DFT results

a-SiO2 with a surface OH coverage of 4.1 per nm², SiH2I2 adsorbed on a full inhibitor layer of (dimethylamino)trimethylsilane (bound by SiMe3(NMe2) + H* → SiC3H9* + C2H7N; 2.8 per nm²), less one molecule per cell,, simulation cell cross-section 1.45 nm² by transition-state theory on ωB97M-V//r²SCAN+rVV10 (remark: not checked against measurements; one patch of a glass that a learned potential made; the slab has a lower form; with estimated vibrations) → log10 of the rate constant for non-dissociative desorption in s⁻¹ at 250 °C 12.5
bare TiN(100), tricarbonyl(trimethylenemethane)ruthenium adsorbed on a full inhibitor layer of (dimethylamino)dimethyl(octyl)silane (bound by SiMe2(nOct)(NMe2) → SiC12H28N* + ½ H2; 1.1 per nm²), 1.78 nm² cell by transition-state theory on r²SCAN+rVV10 (remark: not checked against measurements; with estimated vibrations) → log10 of the rate constant for non-dissociative desorption in s⁻¹ at 150 °C 12.0
W(110), with half a layer of O in threefold hollows (2×1), tetrakis(dimethylamido)hafnium adsorbed on a full inhibitor layer of butanethiol (bound by BuSH → C4H9S* + ½ H2; 5.3 per nm²), less one molecule per cell,, 1.70 nm² cell by transition-state theory on r²SCAN+rVV10 (remark: not checked against measurements; the reference layer relaxed to a lower form; with estimated vibrations) → log10 of the rate constant for non-dissociative desorption in s⁻¹ at 150 °C 12.6
amorphous Al2O3 with 7.2 OH per nm², carrying the product of O-H* + RuCpEt(CO)2 → O-RuEt(CO)2* + CpH, H2 adsorbed, 1.11 nm² cell by transition-state theory on HSE06-D3(BJ)//r²SCAN+rVV10 (remark: not checked against measurements; one patch of a glass that a learned potential made; the precursor's own reaction is doubtful; the slab has a lower form) → log10 of the rate constant for non-dissociative desorption in s⁻¹ at 150 °C 12.6, log10 of the rate constant for non-dissociative desorption in s⁻¹ at 250 °C 12.6, log10 of the rate constant for non-dissociative desorption in s⁻¹ at 350 °C 12.6, log10 of the rate constant for non-dissociative desorption in s⁻¹ at 450 °C 12.5
a-TiO2 with a surface OH coverage of 4.1 per nm², HfCl4 adsorbed on a full inhibitor layer of trimethoxy(propyl)silane (bound by Si(nPr)(OMe)3 + H* → SiC5H13O2* + CH4O; 2.0 per nm²), simulation cell cross-section 1.46 nm² by transition-state theory on optB88-vdW//r²SCAN+rVV10 (remark: not checked against measurements; it binds more strongly between the inhibitors; one patch of a glass that a learned potential made; with estimated vibrations) → log10 of the rate constant for non-dissociative desorption in s⁻¹ at 150 °C 0.5, log10 of the rate constant for non-dissociative desorption in s⁻¹ at 250 °C 3.8, log10 of the rate constant for non-dissociative desorption in s⁻¹ at 350 °C 6.1
clean Ru(0001) surface, tricarbonyl(trimethylenemethane)ruthenium adsorbed on a full inhibitor layer of benzenethiol (bound by PhSH → C6H5S* + ½ H2; 1.9 per nm²), simulation cell cross-section 1.57 nm² by transition-state theory on rev-vdW-DF2//r²SCAN+rVV10 (remark: not checked against measurements; with estimated vibrations) → log10 of the rate constant for non-dissociative desorption in s⁻¹ at 150 °C 12.8
Mo(110), with half a layer of O in threefold hollows (2×1), bis(ethylcyclopentadienyl)ruthenium adsorbed on a full inhibitor layer of butanethiol (bound by BuSH → C4H9S* + ½ H2; 5.0 per nm²), less one molecule per cell,, 1.82 nm² cell by transition-state theory on r²SCAN+rVV10 (remark: not checked against measurements; a better pose may have been missed; the reference layer relaxed to a lower form; with estimated vibrations) → log10 of the rate constant for non-dissociative desorption in s⁻¹ at 150 °C 11.9
native cobalt oxide, modelled as wurtzite CoO(0001) with 5.7 bridging OH/nm², tricarbonyl(trimethylenemethane)ruthenium adsorbed on a full inhibitor layer of butylphosphonic acid (bound by BuPO3H2 → PC4H10O3* + H*; 2.8 per nm²), simulation cell cross-section 1.40 nm² by transition-state theory on rev-vdW-DF2//r²SCAN+rVV10 (remark: not checked against measurements; this method nearly closes the oxide's gap; with estimated vibrations) → log10 of the rate constant for non-dissociative desorption in s⁻¹ at 150 °C 12.7